Simulation summary

compound, space group, theory, remark, result
U2PtC2, I4/mmm, DFT-PBEsol, the magnetic order is undecided, net magnetic moment μ 0.5 Bohr magnetons per atom
tetragonal Al₃Co₈Nb₄Si, P4/mmm, DFT (r2SCAN), -, net magnetic moment μ 0.6 Bohr magnetons per atom
monoclinic SnRhTlBr₆, C2, vdW-DF-cx, -, mass density 5.84 g/cm3; energy above the convex hull of competing phases 20 meV atom⁻¹
cubic Pd₇Gd, Fm-3m, DFT (r2SCAN), -, volume per atom 16 Å³/atom
orthorhombic AgRbSiP₂, Cccm, DFT (r2SCAN), -, mass density 3.62 g/cm3; energy above the convex hull of competing phases 8 meV atom⁻¹; E_coh per atom 3.40 eV/atom
SnTe, Pm-3m, r²SCAN+rVV10, -, net magnetic moment μ 0.0 Bohr magnetons per atom
SnP2O6Cl2, P-3, r²SCAN+rVV10, -, net magnetic moment μ 0.0 Bohr magnetons per atom
tetragonal Ru₃NiMg₂Sb₂, P-4m2, "a learned potential, on a structure that the potential relaxed and DFT didn't", -, "MLIP-relaxed volume (no DFT relaxation) 14.94 Å³/atom; ΔEf with both energy and relaxation from an ML potential instead of DFT -0.253 eV/atom; MLIP energy above competing phases (MLIP-relaxed structure, no DFT relaxation) 57 meV atom⁻¹"